DFT results

Calculations on a P vacancy near the interface of Al2O3 on In-terminated InP(001) (4.9 Å into the InP from interface 2, the lower cation-terminated (001) face of InP against Al2O3, at a site bonded to 4 In, Fermi level at the VBM of InP, against black P) with HSE06 (remark: one site in one model; not checked against measurements) yield a formation energy (charge +3) of 1.23 eV, a formation energy (charge +2) of 1.72 eV, a formation energy (charge +1) of 1.84 eV, a formation energy (charge 0) of 2.98 eV and a formation energy (charge -1) of 3.93 eV. Calculations on Rh(cyclo[CCHCHCHCH])(C₂H₄)₂ on Rh(100) with optB88-vdW//rev-vdW-DF2 (remark: the same calculation in rev-vdW-DF2 missed its lab check; an adsorbate's ring lies on the surface, and has nearly left its metal) yield a formation energy (against Rh(s), CH4(g) and H2(g)) of 6.95 eV. Calculations on OH adsorbed on Ir(211) precovered with 1.6 (Cp) per nm² (1.82 nm² cell) with optB88-vdW//rev-vdW-DF2 (remark: the same calculation in rev-vdW-DF2 missed its lab check on clean surfaces) yield a formation energy (against H2O(g) and H2(g)) of -0.60 eV. With optB88-vdW//rev-vdW-DF2, we obtain for CHCNH on Al/Cu-terminated θ-CuAl₂(101) (remark: the same calculation in rev-vdW-DF2 missed its lab check) a formation energy (against CH4(g), NH3(g) and H2(g)) of 2.93 eV. Calculations on an interstitial O atom close to the interface of amorphous HfO₂ with single-layer MoS₂ (0.1 Å into the monolayer MoS2 from interface 1, bonded to 1 S at charge 0, bonded to 1 H + 1 Hf at charge -2, Fermi level at the VBM of monolayer MoS2, against O2 molecules) with HSE06+D3(BJ) (remark: one site in one model; the defect moves or rebonds away from this site; not checked against measurements) yield a formation energy (charge -2) of 2.29 eV. Calculations on Al(N(CH3)2)3I adsorbed on Al/Cu-terminated η2-CuAl(001) (axes b < c < a) with rev-vdW-DF2 (remark: this method missed its lab check) yield a formation energy (against Al(s), CH4(g), NH3(g), HI(g) and H2(g)) of 0.09 eV. Calculations on Al(CH3CH(CH2)CH3)Cp adsorbed on Al-terminated D023-ZrAl3(110) with r2SCAN+rVV10//rev-vdW-DF2 (remark: the same calculation in rev-vdW-DF2 missed its lab check; some starts fell apart, so it may be short-lived) yield a formation energy (against Al(s), CH4(g) and H2(g)) of 8.10 eV. Calculations on a single N₂ molecule in an interstitial position in amorphous 1:1 Ga-Zn oxide (at a void-edge site hosting molecular N₂ at q = 0, one N coordinated to Zn at 2.42 Å, the other not metal-coordinated, EF = EC, N₂ gas reference) with DD-PBE0 (remark: a learned potential made the glass; not checked against measurements; without dispersion; one site in one model) yield a formation energy (charge 0) of 0.91 eV. Calculations on interstitial Na near the interface of SiO2 on Si3N4 (1.6 Å into the amorphous SiO2 from interface 2, bonded to 3 O at charge +1, Fermi level at the VBM of amorphous Si3N4, against bcc Na) with HISS (remark: one site in one model; a hybrid's energy for a metal is a doubtful reference; not checked against measurements) yield a formation energy (charge +1) of -3.86 eV.